optB88-vdW//rev-vdW-DF2 run on the reaction Si2Cl6* → 2 SiCl3* on Ni-terminated δ-Ni2Si(100) (axes b < a < c) precovered with 3.8 Cl per nm², 1.05 nm² cell (remark: the same calculation in rev-vdW-DF2 missed its lab check on clean surfaces' barriers; the barrier may be too high, as the path starts above the reactants' lowest state; the surface itself rearranges; the layer rearranges into a higher form than its reference, and a lower one may exist; only an estimate, as no saddle converged; the clean surface's value is doubtful) finished: energy of the transition state less that on the clean surface, both relative to the gas = 0.00 eV
G0W0@r²SCAN + r²SCAN relaxation energies run on LiNbO3-type lithium tantalate, point defect Pt_Li (remark: spin-orbit coupling matters here, and is left out; less sure for a partly filled d or f shell; the host's gap is unsure; not converged with the cell's size; not checked against measurements) finished: transition level above valence band (+3/+1) = 3.30 eV, transition level above valence band (+1/-1) = 3.55 eV
DFT-PBEsol run on boundary diffusion of Pd in hcp Ru along the (11-22)[1-100] symmetric tilt boundary (remark: the same calculation in r2SCAN missed its lab check) finished: activation energy including any defect formation (along [1-100]) = 4.49 eV, activation energy including any defect formation (along [11-2-3]) = 3.66 eV, activation energy in the easiest direction minus the bulk's = -1.63 eV, activation energy in the easiest direction minus the bulk's, plus the segregation energy = -1.86 eV
r²SCAN+rVV10//rev-vdW-DF2 run on reaction Ni(Me-amd)2* → Ni(Me-amd)* + Me-amd* on Ni/Si-terminated NiSi(111) precovered with 2.6 Si per nm², 1.54 nm² cell, Me-amd: N,N'-dimethylacetamidinate (remark: the same calculation in rev-vdW-DF2 missed its lab check on clean surfaces' barriers) finished: energy of the transition state relative to the gas-phase reactant = -4.43 eV, energy of the transition state less that on the clean surface, both relative to the gas = 0.65 eV
DFT-r2SCAN run on ScAl (Pm-3m), La migration by the vacancy mechanism, on Sc's site, paired with a vacancy of Sc (remark: not checked against measurements; may not be converged with the cell's size) finished: solute-vacancy binding energy (positive if they attract) = 0.26 eV
DFT-r2SCAN run on an O vacancy near the interface of amorphous La2O3 on amorphous SiO2, 0.8 Å into the amorphous La2O3 from interface 2, total charge +1, reaction: H in the O vacancy → the vacancy + H on a nearby anion (remark: one path at one site in one model; not checked against measurements) finished: forward barrier = 1.45 eV, reverse barrier = 0.40 eV, reaction energy (final less initial state) = 1.05 eV
CCSD(T)//ωB97X-D3(BJ) run on gas-phase dissociative ionization e⁻ + MoOCl(OiPr) → MoOCl + OiPr⁺ (rearranged) + 2 e⁻ (remark: not checked against measurements; some of this molecule's thresholds have a large triples correction) finished: thermochemical threshold energy at 0 K = 9.95 eV
DFT-r2SCAN run on amorphous-phase In2O3, O atom (neighbours In at 2.13 Å (which has 4 O), In at 2.16 Å (6 O), In at 2.19 Å (5 O); 2.75 Å from the defect) at interstitial H (charge -1; as H on metal; nearest metals In at 1.8 Å, In at 2.0 Å, In at 3.1 Å, In at 3.2 Å and In at 3.2 Å) (remark: such values missed their lab check; a learned potential made the glass; usually not the lowest form at this charge) finished: quadrupole coupling C_Q of ¹⁷O = 4.28 MHz, field-gradient asymmetry η = 0.55
DD-PBE0 on HSE06 geometries run on monoclinic hafnium oxide (P2_1/c), Ti_Hf–S_O complex, charge -2, spin 1, on the O site with 3 Hf at a mean 2.08 Å, about C1 symmetry, nucleus: O with 3 Hf at 2.09 to 2.21 Å and 1 Ti at 2.16 Å, 2.16 Å from the atom with the most spin finished: isotropic ¹⁷O hyperfine coupling a = 1.13 MHz, axial ¹⁷O hyperfine coupling b (A∥ = a + 2b) = -1.47 MHz, quadrupole coupling eQVzz/h of ¹⁷O = 0.30 MHz, net spin on the atom (in its Voronoi cell) = 0.049 electrons
HSE06 on r²SCAN geometries run on indium zinc oxide (amorphous, 1 In per 2 Zn), O atom (bonded to 1 In and 3 Zn; 2.71 Å from the defect) at an O vacancy holding two H (charge 0; as two H on metals; the missing O was bonded to 1 In and 3 Zn; nearest metals Zn at 1.9 Å, Zn at 2.0 Å, In at 2.1 Å, Zn at 2.7 Å and Zn at 2.9 Å) (remark: such values missed their lab check; a learned potential made the glass) finished: quadrupole coupling C_Q of ¹⁷O = 2.62 MHz
r²SCAN on r²SCAN+rVV10 geometries run on H-terminated Si(100)-(2×1) (one H per dimer atom), C atom (in C5HCuF6O2; bonded to 3 F and C; one of 2 alike) of the adsorbed product of the step Si-H* + Cu(hfac)2 → Si-Cu(hfac)* + Hhfac, coverage 0.85 per nm² (remark: the product may have lower forms) finished: Bader charge of C (ground state) = 1.85 e, Bader charge of C (with the core hole, counting its charge) = 0.89 e, adsorbate's gain of Bader electrons with the core hole (which overstates the charge transfer) = 0.18, range of the initial-state C 1s shifts over the like atoms (highest less lowest) = 0.10 eV
HISS run on a Ga vacancy with added H near the interface of Si3N4 on the polar faces of Al0.25Ga0.75N, 3.2 Å into the Al0.25Ga0.75N from interface 1, the metal face, (0001), of Al0.25Ga0.75N against Si3N4 (remark: one site in one model; not checked against measurements) finished: binding energy (positive if bound) relative to a free H atom (charge 0 before and after) = 4.94 eV, binding energy (positive if bound) relative to a free H atom (charge -1 before and after) = 5.03 eV, binding energy (positive if bound) relative to a free H atom (charge -2 before and after) = 5.05 eV, binding energy (positive if bound) relative to a free H atom (Fermi level at mid-gap of Al0.25Ga0.75N) = 5.03 eV, binding energy (positive if bound) relative to a free H atom (Fermi level at the CBM of Al0.25Ga0.75N) = 3.32 eV
DFT-r2SCAN run on indium gallium oxide (amorphous, 2 In per 1 Ga), In atom (bonded to 6 O; to 5 O without the defect; 2.55 Å from the defect) at interstitial H (charge -1; as a hydroxyl; nearest metals In at 2.4 Å, In at 2.5 Å, In at 2.5 Å, In at 2.6 Å and Ga at 3.0 Å) (remark: such values missed their lab check, which had only other elements; a learned potential made the glass; metals trap two of the electrons, and in HSE06 such forms are almost never as stable as charge +1; includes a lasting rearrangement of the glass) finished: quadrupole coupling C_Q of ¹¹⁵In = 114 MHz, field-gradient asymmetry η = 0.78
DFT-r2SCAN run on amorphous Ga-Zn oxide (Ga:Zn = 2:1), O atom (bonded to 2 Ga and 1 Zn; 3.67 Å from the defect) at an O vacancy holding two H (charge +2; as one H on metal and a hydroxyl; the missing O was bonded to 2 Ga and 1 Zn; nearest metals Ga at 1.8 Å, Ga at 1.9 Å, Zn at 3.2 Å, Ga at 3.4 Å and Ga at 3.5 Å) (remark: not checked against measurements; a learned potential made the glass; without the cell's charged background, about 0.2 eV higher per unit of positive charge; with the core hole its sign may differ) finished: initial-state O 1s binding-energy shift (relative to its element's mean in the defect-free film) = 0.21 eV, initial-state O 1s binding-energy shift (relative to the same atom without the defect) = 0.04 eV
transition-state theory on RPBE//r²SCAN+rVV10 run on alpha-cristobalite SiO2 (101) surface, single silanol coverage 4.9 /nm², reaction O-GaCl2* + H → O-GaCl* + HCl (ligand's removal by a hydrogen atom; following O-H* + GaCl3 → O-GaCl2* + HCl; the grafted Ga is bonded to one O and one OH of the surface), 1.63 nm² cell (remark: not checked against measurements) finished: log10 of the rate of crossing the barrier in s⁻¹ (from the gas at 1 Torr, per free site, 100 °C) = 2.3, log10 of the rate of crossing the barrier in s⁻¹ (from the gas at 1 Torr, per free site, 200 °C) = 3.0, log10 of the rate of crossing the barrier in s⁻¹ (from the gas at 1 Torr, per free site, 300 °C) = 3.5, log10 of the rate of crossing the barrier in s⁻¹ (from the gas at 1 Torr, per free site, 400 °C) = 3.8
detailed balance with unit sticking on RPBE//rev-vdW-DF2 run on CH3N(CH3)CHCH2 surface species on a NiAl(100) slab with aluminum termination (remark: the same calculation in rev-vdW-DF2 missed its lab check on binding energies) finished: log10 of the desorption rate constant in s⁻¹ (200 °C) = 6.6, log10 of the desorption rate constant in s⁻¹ (300 °C) = 8.8, log10 of the desorption rate constant in s⁻¹ (400 °C) = 10.3